Simulation summary

| compound | symmetry | case | method | result |
|---|---|---|---|---|
| Ti3N2O3 | Cmcm, #63 | neutral Li interstitial (Li_i), vs. pure elements, 48 atoms/cell | SevenNet-0+D3(BJ) (machine-learned potential) | ΔE_f -1.8 eV |
| CoNi3Si4 | R3 | - | r²SCAN | DOS within ~0.4 eV of E_F 0.307 states/eV per atom |